Calculated properties

Calculations on CsCl-type NiSi with r²SCAN yield a formation energy of -0.2 eV per atom. Experiment gives NiSi (Pnma) a formation enthalpy of -89.9 kJ/mol (298 K).
With r²SCAN, we obtain for Zr2Cu3LiO6 (#12) a formation energy of -2.3 eV per atom.
Calculations on Ti8C2N3 (#12) with r²SCAN yield a formation energy of -1.3 eV per atom.
With r2SCAN+U, we obtain for V2In2O7 (#12) a formation energy of -2.2 eV per atom.
With r²SCAN, we obtain for Ca2NbSbO7 (Ima2) a formation energy of -2.8 eV per atom.
Calculations on Mn23Ba11KBP24 (#8) with r2SCANh yield a formation energy of -1.0 eV per atom.
With r2SCAN+rVV10, we obtain for InPrSrS4 (#62) a formation energy of -1.8 eV per atom.
With PBEsol, we obtain for Ni3Nb2Si Laves phase a formation energy of -0.5 eV per atom.
With r²SCAN, we obtain for MgCa4Te3Se2 (#12) a formation energy of -1.9 eV per atom.
With r²SCAN, we obtain for Hf23BiO48 (#8) a formation energy of -3.6 eV per atom.
With r²SCAN, we obtain for Al5Cu2Ni3 (#123) a formation energy of -0.5 eV per atom.
Calculations on Ba2Ru7O18 (P-1) with r²SCAN yield a formation energy of -1.5 eV per atom.
Calculations on PtSi2 (#205) with r²SCAN yield a formation energy of -0.3 eV per atom.
Calculations on AcS (#225) with r2SCAN+rVV10 yield a formation energy of -2.3 eV per atom.
Calculations on Ta2Mn2Mg2O9 (#165) with HSE06 yield a formation energy of -2.7 eV per atom.
Calculations on Bi6Se (#166) with r2SCAN+D4 yield a formation energy of -0.1 eV per atom.